r²SCAN shifted to the HSE06 gap with spin–orbit coupling predicts that the calcium actinium bismuth telluride CaAcBiTe [R3m] has a calculated absorption edge offset above Eg of 0.73 eV, a photon energy at which the direct absorption coefficient reaches 10 μm⁻¹ of 1.65 eV, an absorption coefficient at 589 nm from direct transitions of 22 per μm and a maximum theoretical PV efficiency for a 0.5-micrometer-thick absorber (direct absorption only) of 3.9 %.
DFT-r2SCAN predicts that ScAuAl2 [Cmcm] has a density of electronic states at εF of 0.46 per eV per atom.